interstitial carbon near the 4H-SiC(11-20)/SiO2 interface (d = 0.7 Å into 4H-SiC (interface 2), q = +2: 1 C + 3 Si bonded, q = -2: 1 C + 3 Si bonded) was studied in HISS (remark: one site in one model; not converged with the cell's size; its depth differs with its charge; the same calculation in HSE06 missed its lab check), where its thermodynamic charge-state transition energy (+2/+1) measured from the valence band top of 4H-SiC equals 0.35 eV.